A surface Ru atom (bonded to 6 Al and 4 Ru, and to Cl of the adsorbate; level with the adsorbate-free surface's top heavy atom; one of 2 alike) beside intact adsorbed MoO2Cl2 on bare (110) face of RuAl (coverage = 1.00/nm2) was studied in r²SCAN on r²SCAN+rVV10 geometries (remark: partly dissociated, with a bond stretched by over 18%; at best metastable, as a reacted form is lower), where its ground-state Bader charge of Ru equals -1.60 e and its final-state partial charge on Ru from Bader analysis, including the charge of the core hole equals -1.44 e.

Within binary-encounter-Bethe (BEB) theory on Hartree-Fock orbitals with an ωB97M-V threshold, gaseous ScCl3(OH2) (name: aquatrichloroscandium) (remark: not checked against measurements; Hartree-Fock's electronic state may differ from DFT's) is found to have a peak electron-impact TICS of 14.5 Å² and an E(σ_max) for electron-impact ionization of 72 eV.